Computed values

With DFT (LDA), we obtain for LaPd4Ga (Cmmm) a density of states within about 0.4 eV of the Fermi level of 0.356 states/eV per atom.

Calculations on a neutral C vacancy (4-fold site) in WSiC₂ (R3m) (28-atom cell) with DFT-r2SCAN yield a density of states within about 0.4 eV of the Fermi level of 0.372 states/eV per atom.